Compound, Space group, System, Method, Ionisation energy [eV]
Ge3SSeTe, Cm, "(010) slab, 7.9 Å thick", DFT-LDA, 5.0
CdSiN2, Pna2_1, "(010) slab, 13.3 Å thick", DFT-LDA, 6.0
scandium sesquitelluride, R-3, "(11-20) slab, 14.1 Å thick", EV93, 5.2
CsLiCdO2, P-1, "(010) surface, 22.5 Å film", HSE, 4.3